Simulation summary

When a Ga atom (bonded to 4 O at 1.80 to 1.89 Å) (the higher in coupling of 2 such) in amorphous InGaZnO4 (defect-free, quenched sample 7) is calculated with HSE06 on r2SCAN geometries (remark: such values missed their lab check; a learned potential made the glass; the sign means little, as η is near 1), the ⁷¹Ga quadrupole coupling constant (C_Q) is 13.2 MHz. When a Ga atom (bonded to 4 O; 3.70 Å from the defect) at an O vacancy (charge 0; the missing O was bonded to 3 Ga; nearest metals Ga at 1.7 Å, Ga at 1.9 Å, Ga at 3.1 Å, Ga at 3.2 Å and Ga at 3.7 Å) in a-Ga2O3 is calculated with r²SCAN (remark: such values missed their lab check; a learned potential made the glass; includes a lasting rearrangement of the glass; the sign means little, as η is near 1), the ⁷¹Ga quadrupole coupling constant (C_Q) is 17.7 MHz and the quadrupolar asymmetry parameter ηQ is 0.92.